According to r²SCAN, rhombohedral AgNiPt2 (11-20) (R-3m) (film thickness 5.5 Å) has a surface energy γ of 1.87 J m⁻².
At the HSE06 level, hexagonal Cu3Mg2P (10-10) (P63/mmc) (film thickness 4.3 Å) (remark: doubtful: it includes the strain energy of another functional's geometry) shows a surface energy γ of 1.04 J m⁻².
According to r²SCAN, trigonal AgIr2Mg6 (11-20) (P-3m1) (film thickness 9.1 Å) has a surface energy γ of 1.11 J m⁻².
According to PBEsol, orthorhombic CuIr2La2 (100) (Immm) (film thickness 6.4 Å) has a surface energy γ of 1.32 J m⁻².
At the MACE-MPA-0+D3(BJ) (machine-learned potential) level, orthorhombic ZnSi2O5 (001) (Cmcm) (film thickness 9.7 Å) shows a surface energy γ of 0.83 J m⁻².
At the PBEsol level, monoclinic Ta5Ti (010) (P21/m) (film thickness 9.2 Å) shows a surface energy γ of 2.46 J m⁻².
At the PBEsol level, tetragonal IrBa2O4 (100) (I4/mmm) (film thickness 8.0 Å) shows a surface energy γ of 0.91 J m⁻².
At the r²SCAN level, monoclinic Ga2Sr2Ge (001) (C2/m) (film thickness 10.5 Å) shows a surface energy γ of 0.69 J m⁻².